A neutral Cs-site vacancy (6-fold site) in Cs₄Fe₂O₅ (space group C2/c, No. 15) (44-atom cell) was studied in r2SCAN+rVV10 (remark: not the ground state), where its calculated maximum bandgap in the neighbourhood of the Fermi energy equals 0.942 eV and its calculated energy gap between occupied and unoccupied states equals 0.000 eV.
ZnTiN2 (space group I-42d) was studied in DD-RSH-CAM, where its calculated maximum bandgap in the neighbourhood of the Fermi energy equals 3.167 eV and its calculated energy gap between occupied and unoccupied states equals 3.167 eV.
Experiment gives BiFeO3 (R3c) an ordered moment of 3.8 μB (for Fe, approximate). rhombohedral BiFeO₃ (space group R3c, No. 161) was studied in HISS, where its calculated maximum bandgap in the neighbourhood of the Fermi energy equals 4.258 eV, its calculated energy gap between occupied and unoccupied states equals 4.258 eV and its maximum local spin moment equals 4.145 μB.
AlIn₆Sb₇ (space group Cm, No. 8) was studied in r²SCAN, where its calculated maximum bandgap in the neighbourhood of the Fermi energy equals 0.227 eV and its calculated energy gap between occupied and unoccupied states equals 0.227 eV.
A neutral P-site vacancy (next to 2 B and 2 Ga) in B₄GaP₅ (space group Imm2, No. 44) (30-atom cell) was studied in r2SCAN+D3(BJ), where its calculated maximum bandgap in the neighbourhood of the Fermi energy equals 0.508 eV and its calculated energy gap between occupied and unoccupied states equals 0.000 eV.
As measured, TeO2 (α, P41212) has an optical gap of 3.75 eV. gamma-TeO2 (space group P212121) was studied in GLLB-SC, where its calculated maximum bandgap in the neighbourhood of the Fermi energy equals 5.000 eV and its calculated energy gap between occupied and unoccupied states equals 5.000 eV.
Substitutional P on the Si site (site 1 of 4) in C₃PbSi₂ (space group P3m1, No. 156) (1 in 12) was studied in HSE, where its calculated maximum bandgap in the neighbourhood of the Fermi energy equals 0.704 eV and its calculated energy gap between occupied and unoccupied states equals 0.000 eV.
Al₂MoO₉Sr₃ (space group P3̄m1, No. 164) was studied in DD-r2SCANH, where its calculated maximum bandgap in the neighbourhood of the Fermi energy equals 3.326 eV and its calculated energy gap between occupied and unoccupied states equals 3.326 eV.